Computed values

Within transition-state theory on rev-vdW-DF2//r2SCAN+rVV10, bis(ethylcyclopentadienyl)ruthenium adsorbed on a full inhibitor layer of (dimethylamino)trimethylsilane (bound by SiMe3(NMe2) → SiC3H9* + C2H6N*; 1.1 per nm²), less one molecule per cell, on Mo(110) with a (2×1) array of threefold-coordinated O adatoms at a coverage of 0.5 ML (1.82 nm² slab cell, gas phase at 10 Pa) (remark: not checked against measurements; with estimated vibrations) is found to have a log10 of the equilibrium fractional coverage by the intact molecule at 250 °C, ignoring reactions of -5.8.

HfCl4 adsorbed on a full inhibitor layer of 3-hexyne (bound by hexyne + H* → C6H11*; 2.8 per nm²) on Cu2O(100) with 5.6 bridging OH per nm² (a model of copper's native oxide) (1.43 nm² cell, gas at 10 Pa) was studied in transition-state theory on optB88-vdW//r2SCAN+rVV10 (remark: not checked against measurements; it binds more strongly between the inhibitors; with estimated vibrations), where its log10 of the equilibrium fractional coverage by the intact molecule at 250 °C, ignoring reactions equals -3.6.

Within transition-state theory on r2SCAN+rVV10, HfCl4 adsorbed on a full inhibitor layer of bis(dimethylamino)dimethylsilane (bound by SiMe2(NMe2)2 + H* → SiC4H12N* + C2H7N; 1.8 per nm²) on amorphous Al2O3 with 7.2 OH per nm² (1.11 nm² cell, gas at 10 Pa) (remark: not checked against measurements; one patch of a glass that a learned potential made; the slab has a lower form; with estimated vibrations) is found to have a log10 of the equilibrium fractional coverage by the intact molecule at 250 °C, ignoring reactions of -0.2.

Hydridodimethylaluminium adsorbed on a full inhibitor layer of (dimethylamino)trimethylsilane (bound by SiMe3(NMe2) + H* → SiC3H9* + C2H7N; 0.7 per nm²) on methyl-functionalized amorphous SiO2 (model of SiOCH) with 2.8 Si-CH3/nm² and 1.4 OH/nm² (1.45 nm² slab cell, gas phase at 10 Pa) was studied in transition-state theory on ωB97M-V//r2SCAN+rVV10 (remark: not checked against measurements; one patch of a glass that a learned potential made; the slab may have a lower form; with estimated vibrations), where its log10 of the equilibrium fractional coverage by the intact molecule at 250 °C, ignoring reactions equals -6.2.

Within transition-state theory on optB88-vdW//r2SCAN+rVV10, tris(cyclopentadienyl)lanthanum adsorbed on a full inhibitor layer of (dimethylamino)trimethylsilane (bound by SiMe3(NMe2) → SiC5H14N* + ½ H2; 2.0 per nm²), less one molecule per cell, on bare W(110) (1.48 nm² cell, gas at 10 Pa) (remark: not checked against measurements; with estimated vibrations) is found to have a log10 of the equilibrium fractional coverage by the intact molecule at 250 °C, ignoring reactions of 0.0.

Within transition-state theory on r2SCAN+rVV10, (benzene)(1,3-cyclohexadiene)ruthenium adsorbed on O-terminated TiN(111) with 1 ML O on the sites of the next N layer and H on 1/3 of the O atoms (0.93 nm² slab cell, gas phase at 10 Pa) (remark: not checked against measurements) is found to have a log10 of the equilibrium fractional coverage by the intact molecule at 250 °C, ignoring reactions of -5.3.

Tricarbonyl(trimethylenemethane)ruthenium adsorbed on a full inhibitor layer of aniline (bound by aniline → C6H6N* + ½ H2; 4.0 per nm²), less one molecule per cell, on Ru(0001), with a quarter layer of O in hcp hollows (2×2) (1.76 nm² cell, gas at 10 Pa) was studied in transition-state theory on rev-vdW-DF2//r2SCAN+rVV10 (remark: not checked against measurements; with estimated vibrations), where its log10 of the equilibrium fractional coverage by the intact molecule at 250 °C, ignoring reactions equals -6.5.

HfCl4 adsorbed on a full inhibitor layer of 1,2-ethanedithiol (bound by ethanedithiol + OH* → C2H5S2* + H2O; 3.3 per nm²), less one molecule per cell, on amorphous HfO2 with 6.7 OH per 100 Å² of surface (1.19 nm² slab cell, gas phase at 10 Pa) was studied in transition-state theory on ωB97M-V//r2SCAN+rVV10 (remark: not checked against measurements; one patch of a glass that a learned potential made; with estimated vibrations), where its log10 of the equilibrium fractional coverage by the intact molecule at 250 °C, ignoring reactions equals 0.0.

Within transition-state theory on r2SCAN+rVV10, triisobutylaluminium adsorbed on a-Si3N4 with 4.3 NH2/nm² and 4.3 NH/nm² (2.33 nm² slab cell, gas phase at 10 Pa) (remark: not checked against measurements; one patch of a glass that a learned potential made; the slab has a lower form) is found to have a log10 of the equilibrium fractional coverage by the intact molecule at 250 °C, ignoring reactions of 0.0.

Within transition-state theory on r2SCAN+rVV10, MoCl5 adsorbed on a full inhibitor layer of butanethiol (bound by BuSH + NH2* → C4H9S* + NH3; 3.4 per nm²) on Si(100)-(2×1), with one NH2 and one H on each dimer, and every NH2 on the same side of the row (1.18 nm² cell, gas at 10 Pa) (remark: not checked against measurements; with estimated vibrations) is found to have a log10 of the equilibrium fractional coverage by the intact molecule at 400 °C, ignoring reactions of -8.6.

Within transition-state theory on optB88-vdW//r2SCAN+rVV10, tetrakis(dimethylamido)hafnium adsorbed on a full inhibitor layer of bis(dimethylamino)dimethylsilane (bound by SiMe2(NMe2)2 + H* → SiC4H12N* + C2H7N; 2.0 per nm²), less one molecule per cell, on amorphous MoO3 with 4.1 OH per nm² (a model of molybdenum's native oxide) (1.46 nm² cell, gas at 10 Pa) (remark: not checked against measurements; its electronic state is in doubt; one patch of a glass that a learned potential made; with estimated vibrations) is found to have a log10 of the equilibrium fractional coverage by the intact molecule at 250 °C, ignoring reactions of 0.0.

Within transition-state theory on rev-vdW-DF2//r2SCAN+rVV10, tricarbonyl(trimethylenemethane)ruthenium adsorbed on a full inhibitor layer of butanethiol (bound by BuSH → C4H9S* + H*; 4.4 per nm²) on bare NiSi(010), in the setting Pnma, whose b is the shortest axis (1.13 nm² cell, gas at 10 Pa) (remark: not checked against measurements; the slab has a lower form; with estimated vibrations) is found to have a log10 of the equilibrium fractional coverage by the intact molecule at 250 °C, ignoring reactions of -9.8.

Within transition-state theory on r2SCAN+rVV10, bis(cyclopentadienyl)dimethylhafnium adsorbed on a full inhibitor layer of 3-hexyne (bound by hexyne → C6H9* + ½ H2; 2.7 per nm²) on clean Cu(111) (1.48 nm² slab cell, gas phase at 10 Pa) (remark: not checked against measurements; with estimated vibrations) is found to have a log10 of the equilibrium fractional coverage by the intact molecule at 250 °C, ignoring reactions of -9.2.

Within transition-state theory on optB88-vdW//r2SCAN+rVV10, (cyclopentadienyl)tris(dimethylamido)hafnium adsorbed on clean TiC (100) facet (1.21 nm² slab cell, gas phase at 10 Pa) (remark: not checked against measurements) is found to have a log10 of the equilibrium fractional coverage by the intact molecule at 250 °C, ignoring reactions of -4.9.

Within transition-state theory on r2SCAN+rVV10, HfCl4 adsorbed on a full inhibitor layer of butanethiol (bound by BuSH + OH* → C4H9S* + H2O; 5.8 per nm²), less one molecule per cell, on (0001)-oriented hexagonal La2O3 with a hydroxyl-terminated surface carrying 10.0 OH sites per nm² (1.20 nm² slab cell, gas phase at 10 Pa) (remark: not checked against measurements; the slab has a lower form; the surface has many forms, and lower ones may exist; with estimated vibrations) is found to have a log10 of the equilibrium fractional coverage by the intact molecule at 250 °C, ignoring reactions of -8.1.

MoCl5 adsorbed on a full inhibitor layer of (dimethylamino)trimethylsilane (bound by SiMe3(NMe2) → SiC4H12N* + CH3*; 1.1 per nm²) on uncovered WC(0001) terminated by W (0.88 nm² slab cell, gas phase at 10 Pa) was studied in transition-state theory on r2SCAN+rVV10 (remark: not checked against measurements; with estimated vibrations), where its log10 of the equilibrium fractional coverage by the intact molecule at 400 °C, ignoring reactions equals 0.0.

MoF6 adsorbed on amorphous InGaZnO4 with 6.9 OH per 100 Å² of surface (1.16 nm² slab cell, gas phase at 10 Pa) was studied in transition-state theory on ωB97M-V//r2SCAN+rVV10 (remark: not checked against measurements; a lower, reacted state exists; includes a rearrangement of the surface; one patch of a glass that a learned potential made; the slab has a lower form), where its log10 of the equilibrium fractional coverage by the intact molecule at 250 °C, ignoring reactions equals 0.0.

Within transition-state theory on optB88-vdW//r2SCAN+rVV10, MoCl5 adsorbed on a full inhibitor layer of (dimethylamino)trimethylsilane (bound by SiMe3(NMe2) + H* → SiC3H9* + C2H7N; 3.3 per nm²), less one molecule per cell, on Si0.5Ge0.5(100) with OH on each dimer's Si and H on its Ge, on alternate sides of the row (1.22 nm² slab cell, gas phase at 10 Pa) (remark: not checked against measurements; an electron may have moved between the precursor and the surface; one random arrangement of the alloy; with estimated vibrations) is found to have a log10 of the equilibrium fractional coverage by the intact molecule at 400 °C, ignoring reactions of -3.6.

Within transition-state theory on rev-vdW-DF2//r2SCAN+rVV10, H2 adsorbed on hydroxylated monoclinic ZrO2(-111), with 4.5 bridging OH per nm², carrying the product of O-H* + Mo(MeCp)(CO)2(NO) → O-Mo(CO)2(NO)* + MeCpH (1.33 nm² slab cell, gas phase at 10 Pa) (remark: not checked against measurements; the reference surface relaxed to a lower form) is found to have a log10 of the equilibrium fractional coverage by the intact molecule at 250 °C, ignoring reactions of -7.1.

Within transition-state theory on rev-vdW-DF2//r2SCAN+rVV10, H2 adsorbed on disordered RuO2 layer on Ru(0001), with 3.8 OH per nm² (a model of ruthenium's native oxide), carrying the product of O-H* + RuO4 → O-RuO3(OH)* (1.57 nm² slab cell, gas phase at 10 Pa) (remark: not checked against measurements; its electronic state is in doubt; one patch of a glass that a learned potential made; the reference surface relaxed to a lower form) is found to have a log10 of the equilibrium fractional coverage by the intact molecule at 250 °C, ignoring reactions of -10.9.

Tetrakis(dimethylamido)hafnium adsorbed on a full inhibitor layer of bis(dimethylamino)dimethylsilane (bound by SiMe2(NMe2)2 + H* → SiC4H12N* + C2H7N; 2.8 per nm²) on OH-terminated wz-CoO(0001), 5.7 bridge-bonded OH per nm², a model for cobalt's native oxide (1.40 nm² slab cell, gas phase at 10 Pa) was studied in transition-state theory on rev-vdW-DF2//r2SCAN+rVV10 (remark: not checked against measurements; this method nearly closes the oxide's gap; with estimated vibrations), where its log10 of the equilibrium fractional coverage by the intact molecule at 250 °C, ignoring reactions equals -10.6.